Computed values

With PBEsol, we obtain for the Σ35 (513)[11-2] symmetric tilt grain boundary in fcc Rh (remark: not checked against measurements) an interfacial work of separation of 4.48 J/m^2.
With PBEsol, we obtain for the Σ33(554)[1-10] symmetric tilt GB in bcc Ta (remark: not checked against measurements) an interfacial work of separation of 4.42 J/m^2.